Computed values

a single Pt adatom on Cu(100) under 1.5% of biaxial tension was studied in DFT-PBEsol (remark: the same calculation in r2SCAN+rVV10 missed its lab check on metal adatoms), where its energy of adsorption from the free atom (negative for stable adsorption) equals -5.642 eV. a single Au adatom on 1 ML pseudomorphic Au/Ru(0001) was studied in DFT-PBEsol (remark: the same calculation in r2SCAN+rVV10 missed its lab check on metal adatoms; the added element's arrangement is assumed), where its energy of adsorption from the free atom (negative for stable adsorption) equals -2.618 eV. a single Mo adatom on W(110) with Pt in a quarter of its top layer was studied in RPBE (remark: the same calculation in r2SCAN+rVV10 missed its lab check on metal adatoms; the added element's arrangement is assumed), where its energy of adsorption from the free atom (negative for stable adsorption) equals -5.042 eV. a single Mo adatom on Mo(110) with Ir in a quarter of its top layer was studied in DFT-PBEsol (remark: the same calculation in r2SCAN+rVV10 missed its lab check on metal adatoms; the added element's arrangement is assumed), where its energy of adsorption from the free atom (negative for stable adsorption) equals -6.192 eV.